First-principles data

| formula | symmetry | functional | density [g/cm3] | formation energy ΔEcp relative to the most competing phases [meV/atom] | cohesive energy (E_coh) [eV/atom] | D(EF) [per eV per atom] |
|---|---|---|---|---|---|---|
| Co-Cu-Al compound CoCuAl₃ | P3m1, No. 156 | r²SCAN | 4.87 | -11 | 4.26 | 0.24 |